gas-phase dissociation Rh(MeCp)(CO)⁻ → Rh(MeCp)⁻ + CO by ωB97M-V//ωB97X-D3(BJ) (remark: not checked against measurements) => E_diss at 0 K 2.65 eV
near-interface V_O in a HfO2/SiO2/Si(110) heterostructure, 1.5 Å from interface 2 (first SiO2/HfO2 interface), on the a-HfO2 side, 3 Hf in the site's coordination shell by TASK (remark: one site in one model; the same calculation in HSE06 missed its lab check) => thermodynamic transition level ε(+1/0) relative to the Si valence band maximum 0.69 eV
chlorine-passivated Si0.5Ge0.5(100)-(2×1) surface with a single Cl on every dimer atom, reaction Cl* + Ge2H6 → H* + GeH2(GeH3)Cl, supercell area of 1.22 nm² by optB88-vdW//r2SCAN+rVV10 (remark: r2SCAN+rVV10 missed its lab check on barriers; a lower path may exist; a lower, reacted state exists; one random arrangement of the alloy) => reaction barrier from the adsorbed state 1.26 eV
otherwise H-covered Si(001) with a (2×1) reconstruction, reaction Si2H6(g) → SiH3* + SiH3* (dissociative adsorption; SiH3 goes to the Si atom and SiH3 to the Ga atom) at the two atoms of one dimer (bare Si and bare Ga), surface supercell of 2.36 nm² by HSE06-D3(BJ)//r2SCAN+rVV10 with a CCSD(T) cluster correction (remark: not checked against measurements) => precursor-state adsorption energy before reaction (negative = bound) -0.49 eV
gas-phase reaction Bi(OiPr)3 + H2O → Bi(OH)(OiPr)2 + iPrOH by ωB97M-V//PBE0-D3(BJ) (remark: not checked against measurements) => reaction enthalpy at 298 K 6.6 kJ/mol, reaction Gibbs energy, Δ_rG, at T = 298 K and p = 1 bar -10 kJ/mol, reaction Gibbs energy, Δ_rG, at T = 500 K and p = 1 bar -23 kJ/mol, reaction Gibbs energy, Δ_rG, at T = 700 K and p = 1 bar -37 kJ/mol
amorphous In-Ga mixed oxide with a molar In-to-Ga ratio of 1:1, O atom (bonded to 1 In and 2 Ga; to 2 In and 2 Ga without the defect; 2.22 Å from the defect) at interstitial H (charge -1; as a hydroxyl; nearest metals Ga at 2.4 Å, In at 2.6 Å, In at 2.7 Å, Ga at 2.8 Å and Ga at 2.9 Å) by LAK on r2SCAN geometries (remark: such values missed their lab check; a learned potential made the glass; the structure isn't a minimum in HSE06; metals trap two of the electrons, and in HSE06 such forms are almost never as stable as charge +1; includes a lasting rearrangement of the glass) => electric quadrupole coupling constant C_Q of the O-17 nucleus -2.21 MHz
titanium carbide (TiC) in Fm-3m, Ni_{Ti}, Δμ_i ≤ 0 and vacancy E_f ≥ 0 as the only bounds on the rich limits, no limits from other compounds by PBEsol on r2SCAN geometries (remark: not checked against measurements) => defect formation energy of dissolved Ni, Ti-rich chemical potentials, bulk Ni reference 3.61 eV, defect formation energy of dissolved Ni, C-rich chemical potentials, bulk Ni reference 2.95 eV
polar orthorhombic (Pca21) HfO2 with Ce on 3.12% of the cation sites, σ = 0, Hf31CeO64 SQS (one configuration), lowest path found for P reversal of 32 f.u., no constraint on the path by r2SCAN+rVV10 => volume per cation at the transition state 33.13 Å^3, computed electronic band gap (at the transition state) 2.49 eV
3C-silicon carbide in F-43m, Ir_{Si} by r2SCAN meta-GGA => net atomic charge of Ir from Bader analysis, defect charge state +2 0.74 e, net atomic charge of Ir from Bader analysis, defect charge state +1 0.65 e, net atomic charge of Ir from Bader analysis, defect charge state 0 0.55 e
the gas-phase reaction SnCl2(CO) → SnCl2 + CO by ωB97M(2)//PBE0-D3(BJ) (remark: not checked against measurements; a ligand is only loosely held) => DH_298 (bond dissociation enthalpy) 15.2 kJ/mol
aqueous-phase oxidation by the HO2⁻ anion of the Si-Si bond in SiF2-Si on a silicon (100) surface modeled by an edge of a ten-atom silicon cage with H termination, 3 additional explicit water molecules, 1 M etchant, stepwise oxidation by PBE0-D3(BJ)/SMD//B3LYP-D4 (remark: this method missed its lab check; no saddle was found, so a constrained structure stands in for it) => activation free energy from the separated reactants to the first transition state (Si–O bond formation) at 25 °C 35.0 kJ/mol
a-InGaZnO4, interstitial H (charge 0; as H on metal; nearest metals Zn at 1.7 Å, Zn at 2.0 Å, Ga at 2.7 Å, Zn at 2.9 Å and In at 3.2 Å) by LAK on r2SCAN geometries (remark: not checked against measurements; a learned potential made the glass; this form is never the stable one in HSE06) => overall ESR hyperfine broadening from In, Ga and H nuclei (standard deviation σ) 16.7 mT, standard deviation of the full EPR spectrum due to In, Ga and H hyperfine splittings excluding the largest-contributing nucleus 5.6 mT, spin delocalization (participation ratio, fraction of the ~170-atom cell) 0.037
the aqueous reaction B(OH)3 + H2O2 → H2O + B(OH)2(OOH), undissociated molecules at 1 mol/L in pure water, no explicit solvent by LC-ωPBE-D3(BJ)/SMD//B3LYP-D4 (remark: checked against only a few measurements) => change in Gibbs energy on reaction at 25 °C 18.3 kJ/mol
the gas-phase dissociative electron attachment e⁻ + GeOBr → GeBr + O⁻ by CCSD(T)//ωB97X-D3(BJ) (remark: not checked against measurements) => 0 K thermochemical threshold energy 2.72 eV
OH⁻-mediated Si–O bond scission in the SiO2 model cluster Si(OSiH3)2(OCH3)-OSiH3 in water, 1 M etchant, 3 more waters treated explicitly, associative channel by B3LYP-D4/C-PCM (remark: this method missed its lab check) => ΔG at 25 °C from the lower to the upper of the two points defining the ωB97M-V barrier 65.5 kJ/mol
planar-constrained hexagonal h-GaN with 25% of the cations replaced by Sc, 0 GPa, Ga36Sc12N48 quasirandom supercell, single configuration by r2SCAN meta-GGA (remark: the same calculation in HSE06 missed its lab check) => computed electronic band gap (counting any defect levels) 2.02 eV
zinc-blende gallium arsenide, interstitial Ti (Ti_{i}) diffusion, path: the lowest for long-range travel, charge +2 by HSE06 hybrid DFT => migration energy ΔE_m 1.36 eV
clean Si-Co-Si trilayer-terminated CoSi2(111), S atom (bonded to C, and to Si of the surface) of intact adsorbed COS, surface coverage 0.91 nm⁻² by r2SCAN ΔSCF on r2SCAN+rVV10 geometries (remark: its lab check passed, but had no case like this; at best metastable, as a reacted form is lower) => E_B(S 2p3/2) (E_F = 0, calibrated to one experimental line) 161.86 eV
decomposition of surface-bound cyclo[CH(SiCl)CHCHCHCH] to surface cyclopentadienyl and surface SiCl on NiSi2(111) terminated by Si by harmonic transition-state theory on optB88-vdW//rev-vdW-DF2 (remark: the same calculation in rev-vdW-DF2 missed its lab check on barriers) => lg(k_fwd/s⁻¹) at 200 °C 7.0, lg(k_fwd/s⁻¹) at 300 °C 8.3, lg(k_fwd/s⁻¹) at 400 °C 9.2, log10 of the reverse reaction rate per site in s⁻¹ at unit coverages and 300 °C 8.7
clean alpha-Al2O3 (0001), reaction H2 → H* + H* (dissociative adsorption), surface supercell of 1.37 nm² by HSE06-D3(BJ)//r2SCAN+rVV10 (remark: r2SCAN+rVV10 missed its lab check on barriers) => energy barrier measured from the adsorbed state 0.76 eV, transition-state energy relative to the separated reactants 0.51 eV, ΔE‡_rev 1.08 eV
O interstitial in an W(110)/amorphous Al2O3/W(110) stack, 2.2 Å from the outermost atomic plane of the electrode at interface 1, 8.8×10¹³ cm⁻² by HSE06 hybrid DFT (remark: one site in one model; another form of the defect shifts it differently; includes a wider rearrangement of the stack; only its sign was checked against measurements) => change in the barrier to electrons at the gate electrode (positive when the effective work function goes up) 0.46 eV
a-InGaZnO (In:Ga:Zn = 1:3:2), O atom (bonded to 2 Ga and 1 Zn; 3.09 Å from the defect) at an O vacancy holding one H (charge -1; as H on metal; the missing O was bonded to 1 Ga and 3 Zn; nearest metals Ga at 1.6 Å, Zn at 1.6 Å, Ga at 2.0 Å, Ga at 3.2 Å and Ga at 3.3 Å) by r2SCAN meta-GGA (remark: such values missed their lab check; a learned potential made the glass; it may ionize in a larger cell; metals trap two of the electrons, and in HSE06 such forms are almost never as stable as charge +1) => electric quadrupole coupling constant C_Q of the O-17 nucleus 4.11 MHz, quadrupole asymmetry parameter η 0.45
appearance of Cl⁺ from gaseous BCl3(PH3) under electron impact (co-products: BCl2(PH3) + 2 e⁻) by ωB97M-V//ωB97X-D3(BJ) (remark: not checked against measurements) => 0 K thermochemical threshold energy 17.48 eV
atomic carbon adsorbed on the Al–Sc-terminated (111) surface of Al3Sc, lowest-energy site at a coverage of 1.1 C/nm² by rev-vdW-DF2 (remark: this method missed its lab check on pure metals) => ΔE_ads(C) vs. CH4(g) − 2 H2(g) (< 0 exothermic) 1.86 eV
aqueous cleavage of the Ge-S bond of Ge(OH)3-SGeH3 (a cluster model of sulfur-passivated germanium) by OH⁻, 1 M etchant, 3 more waters treated explicitly, associative channel by ωB97M-V/C-PCM//B3LYP-D4 (remark: this method missed its lab check) => overall free-energy barrier ΔG‡ (25 °C, largest climb from the reactants or any earlier minimum) 37.0 kJ/mol, log10(k_Eyring/s⁻¹) per bond at 25 °C with 1 mol/L etchant 6.3
aqueous Ga-P scission with HF as the etching species (Ga(OH)2(H2O)-PH2 cluster for GaP), 3 additional explicit water molecules, 1 M etchant, pathway in which the metal first binds the incoming group by ωB97M-V/C-PCM//B3LYP-D4 (remark: this method missed its lab check; includes the metal's uptake of water; the metal may hold too few waters) => free energy of the pre-reaction complex with respect to the isolated reactants at 25 °C -18.3 kJ/mol, Gibbs energy of the first transition state relative to the separated reactants (Ga-F forms, Ga-O breaks and 3 H transfers, 25 °C) 15.1 kJ/mol, ΔG for forming the first intermediate, with the bond unbroken and a new non-water ligand on the metal, from the separate reactants at 25 °C -43.2 kJ/mol, ΔG‡(TS2, H transfer) measured from the separated reactants at 25 °C 33.2 kJ/mol, Gibbs free energy of the second intermediate (bond intact, new non-water ligand on the metal) relative to the separated reactants at 25 °C -24.3 kJ/mol, ΔG_PC relative to isolated reactants (T = 25 °C) -36.7 kJ/mol
hexagonal boron nitride, Nb_{B} by DD-RSH-CAM (remark: less sure for a partly filled d or f shell) => (2+/+) defect level above the top of the valence band 1.98 eV, (2+/+) defect level below the bottom of the conduction band 4.75 eV, (+/0) defect level above the top of the valence band 3.43 eV, (+/0) defect level below the bottom of the conduction band 3.30 eV, (0/-) defect level above the top of the valence band 5.33 eV, (0/-) defect level below the bottom of the conduction band 1.40 eV
amorphous In-Ga-Zn oxide (In:Ga:Zn = 2:1:2), In atom (bonded to 5 O at 2.04 to 2.26 Å), defect-free, quenched sample 3 by LAK on r2SCAN geometries (remark: such values missed their lab check, which had only other elements; a learned potential made the glass) => ¹¹⁵In quadrupolar coupling constant C_Q 298 MHz
the reaction SiClF* → SiCl* + F* on Co/Si-terminated CoSi(100) by rev-vdW-DF2 (remark: not checked against measurements) => reaction energy for separately adsorbed reactants and products 0.24 eV
CHC* + O* → C2* + OH* on Mo(321) by harmonic transition-state theory on optB88-vdW//rev-vdW-DF2 (remark: the same calculation in rev-vdW-DF2 missed its lab check on barriers) => log10 of the forward rate constant in site⁻¹ s⁻¹ at 200 °C and unit coverages -3.0, log10 of the forward rate constant in site⁻¹ s⁻¹ at 300 °C and unit coverages -0.2, log10 of the forward rate constant in site⁻¹ s⁻¹ at 400 °C and unit coverages 1.8, log10 of the reverse reaction rate per site in s⁻¹ at unit coverages and 300 °C 4.1
copper (Cu) in Fm-3m, kink in the step along [011] on the (100) surface, from the unreconstructed (29 -5 3) vicinal surface, kink spacing 10.1 Å, terrace width 9.1 Å by RPBE on rescaled PBEsol geometries (remark: the same calculation in r2SCAN+rVV10 missed its lab check; not converged with the slab's thickness or the k-mesh) => kink energy 103 meV, estimated mean kink–kink distance for noninteracting thermal kinks at T = 25 °C 7.3 nm, estimated mean kink–kink distance for noninteracting thermal kinks at T = 200 °C 1.8 nm, estimated mean kink–kink distance for noninteracting thermal kinks at T = 400 °C 1.0 nm
Hf0.5Zr0.5O2 (polar orthorhombic, No. 29) doped with Gd and Nb on 12.5% and 12.5% of the cation sites respectively, fully relaxed, one Hf12Zr12Gd4Nb4O64 special quasirandom structure (SQS), single-domain, x_1 along the long axis and x_3 along P, with P referenced to fluorite by DFT-LDA (remark: not checked against measurements) => elastic stiffness constant C11 371 GPa, elastic stiffness constant C22 380 GPa, elastic stiffness constant C33 349 GPa, elastic stiffness constant C23 128 GPa, elastic stiffness constant C13 118 GPa, elastic stiffness constant C12 155 GPa